An O atom (bonded to 1 In, 1 Ga and 1 Zn; to 1 In, 1 Ga and 2 Zn without the defect; 4.00 Å from the defect) at interstitial H (charge -1; as a hydroxyl; nearest metals Ga at 2.3 Å, Zn at 2.5 Å, In at 2.6 Å, In at 2.8 Å and Zn at 2.8 Å) in amorphous In-Ga-Zn-O (In:Ga:Zn = 3:1:2) was studied in LAK on r2SCAN geometries (remark: such values missed their lab check; a learned potential made the glass; it may ionize in a larger cell; metals trap two of the electrons, and in HSE06 such forms are almost never as stable as charge +1), where its ¹⁷O quadrupolar coupling constant C_Q equals 4.54 MHz.
Within a mean-field microkinetic model on rev-vdW-DF2 (worse than guessing on published processes), thermal ALD of Cu on Cu(111) from Cu(hfac)2, then Al(CH$_3$)$_3$ (doses: 10 Pa for 2 s then 100 Pa for 10 s, with 5 s purges, hfac: hexafluoroacetylacetonate) (remark: this model missed its lab check; the precursor already loosens a ligand as it lands; the model has no sink for the precursor's carbon, so any that stays limits growth; no growth of Cu, with solid C favoured; that may be false, as this functional puts deposition too far uphill; the co-reactant alone keeps depositing its own metal; not yet steady; a gap in growth may be false, as a full layer can jam in the model) is found to have a net Cu GPC at 400 °C of 0.00 atoms/nm².